Computed values

monoclinic boron arsenate in P2/c, monoclinic by r2SCAN => low-frequency dielectric constant 6.5
cubic GaAgMg$_2$ in Fm-3m, cubic by r2SCAN => fraction of incident solar radiation absorbed by a flat surface 19 %, plasmonic FOM (−Re ε/Im ε) at 250 nm 2.25, R at 250 nm 74 %, daylight transmittance at a film thickness of 10 nm 24 %
trigonal PbGe$_2$Br$_3$Cl$_3$ in P3, trigonal by r²SCAN+rVV10 (remark: without LO-TO splitting) => highest optical phonon frequency at Γ 286 cm⁻¹
rhombohedral Ba$_3$Ge$_2$C$_6$H$_3$ in R3m, rhombohedral by phonons alone in r²SCAN, at 300 K => r2SCAN electron mean free path at 300 K 23.9 nm
Li2ZnSiO4 in Pc by r²SCAN+rVV10 => ρ 3.53 g cm⁻³, energy relative to the most stable decomposition products -39 meV per atom, E$_{coh}$ 5.17 eV atom⁻¹
trigonal Ag$_2$TeI$_6$ in P-31m, trigonal by G0W0 with spin-orbit coupling => calculated energy band gap 1.71 eV
SrBr2F in I4/mmm by HSE06 => calculated energy band gap 3.01 eV
rhombohedral Nb$_9$Ca$_3$Ba$_5$O$_{27}$ in R3, rhombohedral, wavelength: 633, thickness: 10 by r2SCAN => smallest eigenvalue of the plasma frequency tensor 3.67 eV, plasma frequency anisotropy ω$_p$,mid/ω$_p$,max along the principal axes 1, width of the energy window where the principal components of Re ε differ in sign 0.00 eV, imaginary part of the interband dielectric function averaged over 800–2500 nm 1.3
tetragonal ZnNiYbSi$_2$ in I-4m2, tetragonal by r2SCAN => ρ(300 K) for 8 nm × 8 nm wire from r2SCAN 22.0 uOhm cm
trigonal Mo$_2$TaS$_6$ in P3m1, trigonal by r2SCAN => heat of formation -1.03 eV atom⁻¹
monoclinic TlRbH$_2$S$_2$ in Pm, monoclinic by HSE06 => calculated minimum direct energy gap 2.73 eV, ρ 3.81 g cm⁻³, energy relative to the most stable decomposition products 10 meV per atom
CsWF7 in R3 by r2SCAN => V/N 16.8 A^3/atom
PdPo2 in P-3m1 by PBE => net magnetization 0.00 μB/atom
cubic double perovskite BYNO, temperature: 600, bands: hse06, doping: 21 by Boltzmann transport with scattering in proportion to the density of states (r²SCAN's bands fitted to HSE06's, with spin-orbit coupling) => Seebeck coefficient at 600 K and an electron concentration of 10²¹ cm⁻³ with a scattering rate proportional to the density of states -130 uV/K, Seebeck coefficient α with DOS-proportional scattering at a p-type doping level of 10²¹ cm⁻³ and 600 K 203 uV/K
BaSrTi2O6 in R3m by r²SCAN+rVV10 => heat of formation -3.50 eV atom⁻¹
trigonal BeYI in P-3m1, trigonal by PBE => maximum local magnetic moment 0.05 μB, saturation magnetisation μ_0M_s 0.03 T, absolute DOS spin polarization at E$_F$ 25 %, FM stabilisation energy against the most favourable competing order 3 meV per magnetic atom
hexagonal RhCuO$_2$ in P6$_3$/mmc, hexagonal by r2SCAN => ρ 7.04 g cm⁻³, energy relative to the most stable decomposition products -38 meV per atom, E$_{coh}$ 4.56 eV atom⁻¹
hexagonal NiTi$_3$Zr$_3$Te$_2$ in P-62m, hexagonal by r2SCAN => heat of formation -0.62 eV atom⁻¹
monoclinic TaOI$_2$ in C2/m, monoclinic by r²SCAN+rVV10 => ρ 6.97 g cm⁻³, energy relative to the most stable decomposition products -15 meV per atom, E$_{coh}$ 5.00 eV atom⁻¹
monoclinic Nb$_3$LiK$_4$O$_{10}$ in Cm, monoclinic by r2SCAN => ρ 3.33 g cm⁻³, E$_{coh}$ 5.47 eV atom⁻¹
tetragonal RaLiCl$_3$ in P4/mbm, tetragonal by HSE06 => calculated minimum direct energy gap 6.03 eV
AlB2-type calcium diboride by PBEsol => ω$_{log}$ 43.0 meV, London penetration depth λ$_L$ in the clean limit 57 nm, intrinsic coherence length ξ$_0$ 24 nm, relative width of the superconducting gap distribution on the Fermi surface 230 %, electron–phonon coupling constant times mean square phonon energy 1839 meV²
tetragonal ordered Mg$_{0.2}$Hg$_{0.4}$Cd$_{0.4}$Te in I-4m2, tetragonal by r2SCAN => low-frequency dielectric constant 13.8
rhombohedral Pb$_5$Po$_3$Se$_2$ in R-3m, rhombohedral by derived from perturbation theory for the dielectric response (r²SCAN) => greatest of the three principal refractive indices 5.19, mean Born effective charge Z* of lead 5.82 e